DFT results

When the neutral Br vacancy (3-fold site) in KAuBr6 (P-1) (32-atom cell, from the pure elements) is calculated with r²SCAN, the defect formation energy is 1.45 eV.

When TiNb2Ru3 (P-3m1) is calculated with HSE12, the density of states within about 0.2 eV of the Fermi level is 0.620 states/eV per atom.